First-principles data

Formula	Case	Method	Remark	A_iso(⁵¹V) [MHz]	b(⁵¹V) (A_∥ = a + 2b) [MHz]
4H-silicon carbide	substitutional vanadium impurity at the Si site next to interstitial H, 4H polytype, charge 0, spin 1, on the quasi-cubic site of Si, about Cs symmetry, nucleus: V with 1 H at 1.74 Å and 5 C at 1.97 to 2.54 Å, part of the defect and with the most spin	DD-PBE0 on HSE06 geometries	transition-metal guests' couplings missed their lab check; the orbital term is left out, and may be large	-96.9	40.1